1. surface reaction Ti(C2H5)F3_ads → TiF3_ads + C2H5_ads on Al3Ti(110), Al termination: optB88-vdW//rev-vdW-DF2 (remark: this method puts whole depositions too far uphill) reaction energy at infinite separation of the adsorbed species 0.58 eV
2. otherwise H-saturated Si(110), reaction GeCl2(g) → GeCl2* (addition to dangling bonds; the Ge atom bridges the two sites) at two bonded surface atoms (bare Ge and bare Ge), 1.25 nm² simulation cell: r2SCAN+rVV10 (remark: not checked against measurements) product energy referenced to the separated reactants -1.10 eV